{"formula": "Se24Zr13", "sg": "R-3", "xc": "r2SCAN+rVV10", "net magnetization [μB per atom]": 0.00}
{"formula": "Al7La24O48Rh", "sg": "Cm", "xc": "hybrid DFT (HSE06)", "remark": "the magnetic order is undecided", "net magnetization [μB per atom]": 0.03}
{"formula": "MnNbP", "sg": "Pnma", "xc": "DFT (r2SCAN)", "net magnetization [μB per atom]": 0.00}
{"formula": "platinum dibismuthide", "sg": "Pbca", "xc": "DFT (r2SCAN)", "net magnetization [μB per atom]": 0.00}
{"formula": "strontium orthostannate", "sg": "Cmce", "xc": "DFT (r2SCAN)", "net magnetization [μB per atom]": 0.00}
{"formula": "Ag32HfSe32Zr7", "sg": "I-42m", "xc": "HSEsol", "net magnetization [μB per atom]": 0.00}
{"formula": "AlC4Zr3", "sg": "Pm-3m", "xc": "DFT (r2SCAN)", "net magnetization [μB per atom]": 0.00}
{"formula": "Ca3In2As4", "sg": "Pnnm", "xc": "r2SCAN+rVV10", "net magnetization [μB per atom]": 0.00}
{"formula": "Y4Ga2N", "sg": "I4/mmm", "xc": "DFT (PBEsol)", "net magnetization [μB per atom]": 0.00}
{"formula": "Sc5Se5Te", "sg": "C2/m", "xc": "DFT (r2SCAN)", "net magnetization [μB per atom]": 0.00}
{"formula": "Sm3Cu3Sb4", "sg": "I-43d", "xc": "hybrid DFT (HSE06)", "remark": "4f moments left out", "net magnetization [μB per atom]": 0.00}
{"formula": "cubic barium calcium tungstate", "xc": "DFT (r2SCAN)", "net magnetization [μB per atom]": 0.00}
{"formula": "ReTa", "sg": "Cmmm", "xc": "DFT (r2SCAN)", "net magnetization [μB per atom]": 0.00}
{"formula": "Mn6Fe7", "sg": "I4/mmm", "xc": "DFT (r2SCAN)", "net magnetization [μB per atom]": 0.00}
{"formula": "A15 niobium-tin", "xc": "r2SCAN+rVV10", "remark": "the magnetic order is undecided", "net magnetization [μB per atom]": 0.13}
{"formula": "Mg4SSe2Te", "sg": "P-4m2", "xc": "DFT (r2SCAN)", "net magnetization [μB per atom]": 0.00}
{"formula": "orthorhombic dysprosium orthoferrite", "xc": "r2SCANh", "remark": "4f moments left out", "net magnetization [μB per atom]": 0.00}
{"formula": "Cd2InLiS4", "sg": "I-42m", "xc": "hybrid DFT (HSE06)", "net magnetization [μB per atom]": 0.00}
{"formula": "AlInSe4Zn", "sg": "I-4", "xc": "DFT (r2SCAN)", "net magnetization [μB per atom]": 0.00}
{"formula": "BiCuLa2S5", "sg": "Pnma", "xc": "DFT (r2SCAN)", "net magnetization [μB per atom]": 0.00}
{"formula": "Ca5O6V", "sg": "C2/m", "xc": "r2SCAN+rVV10", "net magnetization [μB per atom]": 0.00}
{"formula": "CsLu2CuSe4", "sg": "Cmcm", "xc": "DFT (r2SCAN)", "net magnetization [μB per atom]": 0.00}
{"formula": "Co4Zn", "sg": "I4/m", "xc": "DFT (r2SCAN)", "net magnetization [μB per atom]": 1.48}
{"formula": "AsHoMoNa2O8", "sg": "Ibca", "xc": "DFT (r2SCAN)", "remark": "4f moments left out", "net magnetization [μB per atom]": 0.00}